ωB97X-D3(BJ) gives gaseous Nb(SH)4 (name: tetrakis(sulfanyl)niobium) a center-to-ligand d_min(Nb–S) of 2.331 Å, a maximum Nb–S distance (central atom to ligand) of 2.342 Å, a minimum S-Nb-S angle of 107 deg and a maximum S–Nb–S valence angle of 112 deg.